crystal & space group & system & theory & remark & energy change of the overall reaction per etched atom [eV] \\
\hline
AlF3 in its bulk form & R-3c & etch reaction AlF3(s) + HBr(g) → AlF2Br(g) + HF(g) & HSE06-D3(BJ)//r2SCAN+rVV10 & only r2SCAN+rVV10 has a lab check's verdict & 3.28 \\
F-covered amorphous Al2O3 (7.2 F atoms/nm²) & - & reaction Al* + 3 F* + 2 Sn(acac)2(g) → Al vacancy + AlF(acac)2(g) + 2 SnF(acac)(g) at a top Al atom (originally bonded to 2 O and 2 F), lateral cell area of 1.11 nm² & HSE06-D3(BJ)//r2SCAN+rVV10 & r2SCAN+rVV10 missed its lab check on which materials etch; one patch of a glass that a learned potential made; the surface is metastable, as it has a lower form & 1.66 \\